With HSE06-D3(BJ)//r2SCAN+rVV10, we obtain for the etch step COF2(g) → COF (on 2 Si) + F (on 1 Si) (COF2 breaking its C-F bond) on bare Si(100) with tilted surface dimers in a p(2×2) arrangement (1.18 nm² cell) (remark: not checked against measurements) an energy barrier from the adsorbed state of 0.54 eV, a transition-state energy relative to the separated reactants of -0.84 eV and a backward reaction barrier of 2.00 eV.

With ωB97M-V//r2SCAN+rVV10, we obtain for the reaction O-H* + CCTBA → O-Co2(CO)6(C6H10·H)* (CCTBA = dicobalt hexacarbonyl tert-butylacetylene) on amorphous SiO2 with 4.1 OH per nm² (1.45 nm² cell) (remark: r2SCAN+rVV10 missed its lab check on barriers; its electronic state is in doubt; one patch of a glass that a learned potential made; the adsorbed and transition states count from slightly different forms of the surface; the reference surface relaxed to a lower form; the slab has a lower form) a reaction barrier from the adsorbed state of 1.25 eV.

With RPBE//r2SCAN+rVV10, we obtain for the reaction Ge (adatom) + Si (top layer) → Ge (top layer) + Si (adatom) (an adatom's exchange into the top layer) on clean Si(001)-(2×1) under +1.5% biaxial strain (2.44 nm² cell) (remark: not checked against measurements; a bare dimer is flat rather than buckled in some state; a spin crossing wasn't calculated; its electronic state is in doubt; on this stretched face a flat dimer may be lower) an Ea from an intermediate of 1.19 eV, a backward reaction barrier of 0.60 eV and an Ea,overall (largest energy increase from any state to a later one) of 1.24 eV.

With rev-vdW-DF2//r2SCAN+rVV10, we obtain for the reaction NH2* + APTES → C9H22NO3Si* + NH3 (APTES = (3-aminopropyl)triethoxysilane) on a-Si₃N₄ with 4.3 NH₂/nm² and 4.3 NH/nm² (1.16 nm² cell) (remark: r2SCAN+rVV10 missed its lab check on barriers; crowded by its periodic images; its edge-sharing tetrahedra may be unusually reactive; one patch of a glass that a learned potential made; the slab has a lower form) a reaction barrier from the adsorbed state of 1.66 eV and a transition-state energy relative to the separated reactants of 0.41 eV.